Simulation summary

bilayer of H-WSeTe (Se-W-Te from the bottom) on H-WSeTe (Te-W-Se from the bottom) sliding from AbA BcB to AbA CaC stacking, stacking order: bottom → top, anions: uppercase by r2SCAN+rVV10 (remark: not checked against measurements) → sliding barrier per area 1.720 meV/Å², peak interlayer shear stress 440 MPa, 2D elastic constant C11 of one layer 114.2 N/m, 2D elastic constant C12 of one layer 19.6 N/m